Computed values

According to HSE06-D3(BJ)//r2SCAN+rVV10, the reaction O-H* + MgCp2 → O-Mg(C5H5)* + CpH (first ligand exchange) on Si(100)-2×1 surface with one OH and one H per dimer and all OH groups aligned on one side of the row (lateral cell size 1.18 nm²) (remark: not checked against measurements; a ligand has slipped in that state) has an adsorption energy before reaction (negative if bound) of -0.82 eV.